Calculated properties

Q: What does r2SCAN+rVV10 give for a surface Cl atom (bonded to 2 Ti; 0.6 Å below the surface's top heavy atom; one of 3 alike) of chlorinated rutile TiO2(110), with 2.6 terminal Cl and 2.6 bridging Cl per nm²?
A: The d_min(Cl–Ti) is 2.40 angstrom and the maximum bond distance r_max(Cl–Ti) is 2.44 angstrom.